First-principles data

C2 Nb1 W1(10-13) surface in P6_3/mmc, #194; r²SCAN; E_vac − EF 3.93 eV
Al2 Ba1 C2 in P2_1/m, #11; HSE; calculated Eg (direct) 1.26 eV; calculated band gap including spin-orbit coupling 1.18 eV